DFT results

Calculations on PbPdH<sub>2</sub>F<sub>8</sub> [C2/m] with r2SCAN+rVV10 yield a nearest neighbours (H–F) of 1.00 Å, a nearest neighbours (Pd–F) of 1.91 Å and a nearest neighbours (Pb–F) of 2.47 Å.

Calculations on Sr<sub>2</sub>Cu(SeO<sub>3</sub>)<sub>2</sub>Cl<sub>2</sub> [P2<sub>1</sub>/c] with r²SCAN yield a nearest neighbours (Se–O) of 1.67 Å, a nearest neighbours (Cu–O) of 1.99 Å, a nearest neighbours (Sr–O) of 2.55 Å and a nearest neighbours (Cu–Cl) of 2.75 Å.

With r2SCAN+rVV10, we obtain for Rb<sub>2</sub>AcSbTe<sub>4</sub> [P2/m] a nearest neighbours (Sb–Te) of 3.13 Å, a nearest neighbours (Ac–Te) of 3.31 Å and a nearest neighbours (Rb–Te) of 3.59 Å.

With r²SCAN, we obtain for Tl<sub>2</sub>Ra<sub>2</sub>Ca<sub>2</sub>Cu<sub>3</sub>O<sub>10</sub> [Imm2] a nearest neighbours (Cu–O) of 1.93 Å, a nearest neighbours (Tl–O) of 2.01 Å, a nearest neighbours (Ca–O) of 2.46 Å and a nearest neighbours (Ra–O) of 2.83 Å.

With r²SCAN, we obtain for Sc<sub>2</sub>Rh<sub>5</sub>InB<sub>2</sub> [P4/mbm] a nearest neighbours (Rh–B) of 2.18 Å, a nearest neighbours (Sc–B) of 2.70 Å and a nearest neighbours (Rh–In) of 2.71 Å.

Calculations on Cs<sub>3</sub>PrTm<sub>2</sub>Se<sub>6</sub> [C2/m] with r2SCAN+rVV10 yield a nearest neighbours (Tm–Se) of 2.85 Å, a nearest neighbours (Pr–Se) of 2.98 Å and a nearest neighbours (Cs–Se) of 3.51 Å.

Calculations on trigonal Ag2EuSb2Sr [P-3m1, #164] with r2SCAN+rVV10 yield a nearest neighbours (Ag–Sb) of 2.74 Å, a nearest neighbours (Eu–Ag) of 3.39 Å and a nearest neighbours (Sr–Sb) of 3.48 Å.

With r²SCAN, we obtain for Zr8Ge2C3N3 [P-3m1] a nearest neighbours (Zr–C) of 2.26 Å, a nearest neighbours (Zr–N) of 2.28 Å and a nearest neighbours (Zr–Ge) of 2.87 Å.